[DFT (r2SCAN)] wurtzite BeO in P63mc, Li on Be's site next to a vacancy of O, charge -1 (remark: such values missed their lab check, which had only other elements; functionals differ on Be's initial-state shifts): initial-state EB(defective) − EB(pristine) for Be 1s, averaged over 3 atoms 2.0 Å from the defect center = -0.51 eV, initial-state Be 1s core-level shift ΔEB with respect to the perfect crystal for the atom at 2.6 Å from the defect centre = -0.85 eV, initial-state EB(defective) − EB(pristine) for Be 1s, averaged over 4 atoms 2.8 Å from the defect center = -0.83 eV